Computed values

crystal & space group & system & method & computed E$_g$^dir [eV] \\
\hline
In$_5$Al$_3$P$_7$As & Cm & - & DFT (PBE) & 1.269 \\
HfS$_2$ (hafnium disulfide) & - & 2D sheet, in the PtS$_2$ lattice & HSE06@PBE & 3.122 \\